DFT-r2SCAN predicts that AcPt2Si (space group Cmcm) has an enthalpy of formation of -1.2 eV/atom. DFT-r2SCAN predicts that TaO(PO4) (space group P4/n) has a density of 5.84 g cm⁻³, an energy above the convex hull of competing phases of 20 meV atom⁻¹ and an E_coh per atom of 6.44 eV/atom. DFT-r2SCAN gives tetragonal KPt2P (space group P4/nmm) an enthalpy of formation of -0.5 eV/atom. r2SCAN+rVV10 gives tetragonal Ba3In2O5Cl2 (space group I4/mmm) a net magnetization of 0.0 μB per atom. DFT-PBE gives tetragonal LaCe (space group P4/nmm) an enthalpy of formation of 0.0 eV/atom. evGW0 from r2SCAN predicts that Ca2(PO4)I (space group P21/c) has a minimum direct band gap (evGW0) of 7.00 eV. r2SCAN+rVV10 gives tetragonal LaMgSb2 (space group P4/nmm) a maximum on-site magnetic moment of 0.11 μ_B, a magnetic polarization J of 0.04 T, a modulus of the electron spin polarization P(E_F) of 40 % and an energy advantage of parallel spin alignment over the best alternative arrangement of 15 meV per magnetic atom. DFT-r2SCAN gives Si: the Si(001) surface with 2 C and 1 O added, structure bc565f an E − E_initial of -2.78 eV. r2SCAN+rVV10 gives Hg2PCl2 (space group C2/m) a density of 7.09 g cm⁻³, an energy above the convex hull of competing phases of -15 meV atom⁻¹ and an E_coh per atom of 2.16 eV/atom. r2SCAN+rVV10 gives the (331) surface of LiPdTe (space group F-43m) a γ_surf of 0.8 J m⁻². DFT-r2SCAN predicts that tetragonal iron monoaluminide (FeAl) (space group P4/mmm) has a magnetic polarization J of 0.00 T, a modulus of the electron spin polarization P(E_F) of 0.0 % and an energy advantage of parallel spin alignment over the best alternative arrangement of -179 meV per magnetic atom. r2SCAN+rVV10 gives cubic LiLa2Os(110) (space group Fm-3m) a γ_surf of 0.9 J m⁻². DFT-r2SCAN predicts that rhombohedral LiTlO2 (space group R-3m) has an electronic contribution to the dielectric constant from r2SCAN of 4.73. DFT-r2SCAN predicts that Bi2WO6 (space group Aea2) has a net magnetization of 0.0 μB per atom. r2SCAN+rVV10 gives monoclinic PdInCl7 (space group C2/m) a density of 3.51 g cm⁻³, an energy above the convex hull of competing phases of 45 meV atom⁻¹ and an E_coh per atom of 2.73 eV/atom. HSE06+D3 gives trigonal Pb2(BO3)I (space group P321) an atomic volume of 22 A^3/atom. r2SCAN+rVV10 predicts that L12 ThRh3 has a calculated band gap of 0.0 eV. In the lab, it shows a band gap of 0 eV (AuCu3 type, metallic, no gap). VASP (PBEsol) gives CuAlS2 (dopant: Mg, doping density: 10^18.6/cm³, growth: 450 °C at anion share 1 and Cu share 0.5) a common logarithm of the number of holes per cubic centimeter of 19.48, a log10 of the compensating charge density in cm⁻³ of 16.12 and a dopant supersaturation of -0.0192 eV. DFT-r2SCAN predicts that monoclinic YCuSe2 (space group P2/m) has an enthalpy of formation of -1.4 eV/atom. VASP (PBEsol) gives GaP with 7×10¹³ cm⁻³ Mg at +0.42% strain (remark: the next with an even envelope) an energy splitting to the next level of 21.9 meV. VASP (RPBE) gives Pt3Sn/Ru(0001) at 150 °C a lowest energy of exchange with the subsurface layer of 1.06 eV, a stretching frequency ν(M–CO) at the on-top site of 463 cm^-1, a wavenumber of the C–O stretching vibration of CO adsorbed atop of 2069 cm^-1, a desorption temperature T_des of 144 K and a surface coverage of adsorbed CO of 0.00 ML. r2SCAN+rVV10 predicts that monoclinic RbTl2F3 (space group C2/c) has an atomic volume of 25 A^3/atom. DFT-r2SCAN predicts that Rb2Si3B2O10 (space group I212121) has a density of 3.26 g cm⁻³, an energy above the convex hull of competing phases of 22 meV atom⁻¹ and an E_coh per atom of 6.10 eV/atom. DFT-r2SCAN gives MgNb2B5 (space group R-3m) an atomic volume of 10 A^3/atom.